Compound & Symmetry & System & Method & Remark & Result \\
\hline
clean Ir(111) & - & band of the bend of IrH bonded to 9 Ir and Si (one mode per cell) at the reacting site after the step SiH2Cl* → SiH2* + Cl* (earlier: SiH2Cl2 dissociates at its bond to Cl), cell covering 1.0 square nanometres & PBEsol & not checked against measurements; one H had left the Si atom beforehand, which the equation doesn't show; the product may have lower forms & IR band intensity per simulation cell (electric field along the surface normal) 0.0 km/mol \\
ordered Ga0.125Al0.875N & Cm & scandium dopant on a gallium site (Sc_Ga), ordered alloy, elemental reference states for all atomic chemical potentials & r2SCAN with HSE06 band edges & not checked against measurements & defect formation energy with E_F halfway between the VBM and CBM -1.78 eV; stable charge state q at midgap E_F 0.00 e \\
polar orthorhombic hafnium dioxide & Pca21 & silicon–yttrium complex (Si_Hf–Y_Hf), charge 0, spin 1/2, about C1 symmetry, nucleus: O with 2 Hf at 1.99 to 2.05 Å and 1 O at 2.19 Å, with the most spin & HSE06 & a lower, rearranged state exists; the electron may be partly the host's own & isotropic ¹⁷O hyperfine constant A_iso -45.7 MHz; electron–nuclear dipolar coupling constant T for ¹⁷O (A∥ = A_iso + 2T) -97.1 MHz; ¹⁷O nuclear quadrupole coupling e²Qq/h -10.3 MHz; EFG asymmetry parameter η 0.33; spin-up minus spin-down electron count in the atom's Voronoi cell 0.607 electrons; integrated s spin density inside the atomic PAW sphere 0.010 electrons \\
silicon (001)-2x1 passivated with chlorine except at the sites involved & - & reaction I* + H* → HI(g) (recombinative desorption) at the two atoms of one dimer (Si-I and Si-H), calculated in a cell of 2.36 square nanometers & r2SCAN+rVV10 & its k-points omit Γ, so the gap may be too wide & slab HOMO energy vs. vacuum before reaction -6.29 eV; E_LUMO of the slab vs. vacuum (before the step) -4.44 eV; post-reaction HOMO level of the slab relative to E_vac (any gaseous by-product removed) -6.06 eV; lowest unoccupied eigenvalue of the final-state slab (E_vac = 0, any gas-phase product removed) -4.90 eV \\
gas-phase ligand-exchange reaction RuOF4 + SiH2Cl2 → RuOClF3 + SiH2ClF & - & - & r2SCAN-D4//ωB97X-D3(BJ) & not checked against measurements & H(products) − H(reactants) at 298 K -79.7 kJ/mol \\
reaction Rh(acac)(cod)* + H* → Rh(cod)* + Hacac* on Rh(211) precovered with 11.2 H per nm² & - & 1.78 nm² cell, Hacac: acetylacetone (enol), acac: acetylacetonate, cod: 1,5-cyclooctadiene & rev-vdW-DF2 & this method missed its lab check on clean surfaces' barriers; the barrier may be too high, as the path starts above the reactants' lowest state; the barrier may be too low, as DFT didn't follow the whole path; DFT didn't follow the whole path & transition-state energy relative to the separately adsorbed reactants 1.27 eV \\
amorphous In-Zn oxide (In:Zn = 1:2) & - & Zn atom (bonded to 4 O; 3.32 Å from the defect) at an O vacancy (charge +2; the missing O was bonded to 1 In and 3 Zn; nearest metals Zn at 1.8 Å, In at 2.5 Å, Zn at 2.5 Å, Zn at 2.6 Å and In at 3.3 Å) & HSE06 on r2SCAN geometries & such values missed their lab check; a learned potential made the glass; includes a lasting rearrangement of the glass & ⁶⁷Zn quadrupolar coupling constant C_Q -13.8 MHz \\
one O atom on free-standing graphene with a six-atom hole (one ring) whose 6 rim atoms each carry one F & - & - & RPBE-D3(0) on r2SCAN+rVV10 geometries & barely checked against measurements & binding energy at the most stable site (relative to the free atom, positive if bound) 2.63 eV; adsorption energy referenced to ½ O2, at the deepest site 0.26 eV; deepest-site energy referenced to an adatom on the defect-free sheet -0.81 eV \\
(101)-oriented alpha-cristobalite SiO2 with a silanol number of 4.9 OH/nm2 (all single silanols) & - & reaction O-SiH2Me* + NH3 → O-SiHMe(NH2)* + H2 (co-reactant's ligand exchange; following O-H* + SiH3Me → O-SiH2Me* + H2; the grafted Si is bonded to one O of the surface), calculated in a cell of 1.63 square nanometers & rev-vdW-DF2//r2SCAN+rVV10 & not checked against measurements & reactant E_ad (negative for exothermic adsorption) -0.75 eV; energy of the separated products relative to the separated reactants -0.91 eV; reaction energy ΔE_r before product desorption, referenced to the separated reactants -0.97 eV; energy required to desorb the gaseous product 0.06 eV \\
hydroxylated α-Al2O3(0001), with 15.3 bridging OH per nm² & - & band of the O-H stretch of hydrogen-bonded OH bonded to two Al (the lower in wavenumber of 2 such; one mode per cell) at the reacting site before the step O-SiMe3* + AlMe3 → O-AlMe2* + SiMe4 (earlier: SiMe3(NMe2) binds at O-H and loses NMe2 as HNMe2), 1.4 nm² cell & r2SCAN+rVV10 & such values missed their lab check in r2SCAN+rVV10; rough for a hydrogen-bonded group & band position with Morse anharmonic correction 3387 1/cm \\
one C atom replacing Si in the vicinity of the SiO2/4H-SiC(1-100) interface & - & 1.3 Å into the amorphous SiO2 from interface 1, at a site bonded to 4 O, Fermi level at the VBM of 4H-SiC, against graphite and Si & r2SCAN & one site in one model; not checked against measurements & formation energy of the defect with charge q = +1 7.63 eV; formation energy of the defect with charge q = 0 7.04 eV \\
HF-adsorbed rutile SnO2(110) (surface density 4.7 HF nm⁻², no preadsorbed species) & - & removal of one surface atom as SnF4(g), simulation cell with a 1.29 nm² cross-section parallel to the surface & rev-vdW-DF2//r2SCAN+rVV10 & not checked against measurements; an upper bound; sensitive to the slab's thickness & ΔE_rem (minimum over sites found, any ligands supplied by the surface) 6.94 eV \\
MoF5(ads) → MoF4(ads) + F(ads) on Mo(110) at a C2H5 precoverage of 3.6 nm⁻² & - & 1.12 nm² of surface per periodic cell & optB88-vdW//rev-vdW-DF2 & the same calculation in rev-vdW-DF2 missed its lab check on clean surfaces' barriers; it may split as it lands & E_a from the adsorbed reactant 0.34 eV \\
otherwise bare Ge(001)-(2×1) & - & reaction SiH2Cl* → SiH2* + Cl* (decomposition of an adsorbed fragment; the group's Cl moves to a surface Ge atom that is bonded to its site, and its Si atom bonds to a surface Ge atom that is bonded to its site) at neighbouring atoms of two dimers in one row (Ge-SiH2Cl and Ge-Cl), cell cross-section 2.56 nm² parallel to the surface & transition-state theory on rev-vdW-DF2//r2SCAN+rVV10 & r2SCAN+rVV10 missed its lab check on barriers; the reference surface relaxed to a lower form & log10(k/s⁻¹) at 300 °C 6.5; log10(k/s⁻¹) at 400 °C 7.4; log10(k/s⁻¹) at 500 °C 8.0 \\
near-interface H interstitial in Si3N4/Si(111) & - & 0.1 Å from interface 2 in a-Si3N4, bonded to 1 N for q = +1 and to 1 Si for q = -1 & HSE06 & one site in one model & integrated spin density in charge state -1 0.00 Bohr magnetons; shortest bond distance from the H atom, to a neighbouring Si, charge state -1 1.521 Å; IAO charge of the H atom, charge state -1 -0.20 e \\
bixbyite indium sesquioxide & - & hydrogen–oxygen complex (H_i–O_i), μ_tot(q = 0) = 1 μB, μ_tot(q = -1) = 0 μB & r2SCAN & one charge is never the lowest (negative U); from an extrapolated curve; such values missed their lab check & relaxation energy in charge state 0, from the equilibrium geometry of charge state -1 0.81 eV; Huang–Rhys S of the final charge state 0 after a vertical transition at the geometry of charge state -1 30 \\
HfC & Fm-3m & Ti on Hf's site & optB86b-vdW on r2SCAN geometries & not checked against measurements & Ti impurity formation energy, referenced to bulk Ti and bulk Hf 0.56 eV \\
I(ads) on Al3Ta(110) (Al termination, C precoverage 9.3 nm⁻²) & - & 1.4 nm² of surface per periodic cell & rev-vdW-DF2 & the surface itself rearranges; the layer has a lower arrangement that the search missed; the search may have missed a lower arrangement of the layer; may include a further rebuilding of the surface & d_min(I–Al), adsorbate I to surface Al 2.71 Å \\
clean β-Si3N4(0001) surface & - & C atom (bonded to H, 2 C and Co; one of 5 alike) of intact adsorbed CoCp(CO)2, coverage = 0.67/nm2 & HSE06 ΔSCF on r2SCAN+rVV10 geometries & its lab check passed, but had no case like this; the surface is metastable, as it has a lower form & BE(C 1s) relative to E_vac of the surface prior to adsorption (single-line experimental calibration) 290.43 eV \\
ordered Hf0.5Zr0.5O2 & Pc & nitrogen dopant on an oxygen site (N_O), on the O sublattice with 1 Hf and 2 Zr neighbours, average bond length 2.11 Å, total magnetization 0 μB for q = +3 and 1 μB for q = +2, in a metastable structure at q = +2 & r2SCAN & it has rearranged away from the named sites; such values missed their lab check & relaxation energy in charge state +2, from the equilibrium geometry of charge state +3 3.41 eV \\
SiH3(NMe2)/Nb(110) adsorption system with no coadsorbates & - & coverage 0.81 per nm², reacted: split into SiC2H6N (on Nb) and 3 × H (on Nb), 2 Si-H and 1 C-H bonds opened & r2SCAN+rVV10 & this method missed its lab check; other products may be lower & adsorption energy with surface reaction, referenced to the gas-phase molecule (exothermic negative) -4.91 eV \\
an extra W atom in hydrogenated amorphous silicon carbonitride (SiCN:H) with 39% H & - & charge 0, mean over cells' lowest sites & r2SCAN & not checked against measurements; the glass is a bond-switching model; the glass settled further in some cells & solution energy referenced to bulk W 3.46 eV; solution energy relative to a free W atom -4.47 eV \\
MFM capacitor of tetragonal (P4mm) PbTiO3 (001) with its Ru-terminated RuAl(001) top and bottom electrodes shorted & - & 16 cation planes thick, ending in TiO2 below and PbO above, CsCl-type RuAl strained to fit the film, abrupt single-domain model, polarized away from the top interface & HSE06 band edges on the r2SCAN+rVV10 line-up & this method missed its lab check; the electrode is strained by up to 8.0%; carriers spilled into the film in r2SCAN+rVV10, so barriers and fields reflect a pinned band edge, not the interface & n-type SBH (polarization away from the interface) 0.81 eV; electron Schottky barrier height with polarization pointing toward the interface 0.24 eV; p-type Schottky barrier with polarisation pointing away from the interface 2.11 eV; Schottky barrier for holes Φ_Bp (P toward the contact) 2.68 eV \\
zinc(II) oxide (ZnO) & - & chromium dopant on a zinc site (Cr_Zn), μ_tot(q = +2) = 2 μB, μ_tot(q = +1) = 3 μB & DD-r2SCAN & such values missed their lab check & relaxation energy in charge state +2, from the equilibrium geometry of charge state +1 1.30 eV; Huang–Rhys S of the final charge state +2 after a vertical transition at the geometry of charge state +1 27; ħω_eff, charge state q = +2, along the +2/+1 configuration coordinate 45 meV; relaxation energy in charge state +1, from the equilibrium geometry of charge state +2 1.39 eV; Huang–Rhys S of the final charge state +1 after a vertical transition at the geometry of charge state +2 31; ħω_eff, charge state q = +1, along the +2/+1 configuration coordinate 43 meV \\